DFT results

HSE06 gives Pb substituting for Sb in Ti4AuSbN2 [P-6m2] (1 in 4) a substitution energy E<sub>sub</sub> of 0.54 eV. SOGGA gives a Sn<sub>Sb</sub> center in Pd<sub>3</sub>Ca<sub>2</sub>Sb [P6<sub>3</sub>/mmc] (1 in 6) (remark: doubtful: it includes the strain energy of another functional's geometry) a substitution energy E<sub>sub</sub> of 0.24 eV. r2SCAN gives a P<sub>Se</sub> center (site 2 of 2) in Pt<sub>3</sub>Se<sub>4</sub> [R-3m] (1 in 16) (remark: doubtful: it includes the strain energy of another functional's geometry) a substitution energy E<sub>sub</sub> of -0.17 eV. PET-OMat-S (machine-learned potential) predicts that a Co<sub>Si</sub> center in ordered Si<sub>0.5</sub>Ge<sub>0.25</sub>Sn<sub>0.25</sub> [Fmm2] (1 in 16) has a substitution energy E<sub>sub</sub> of 1.06 eV.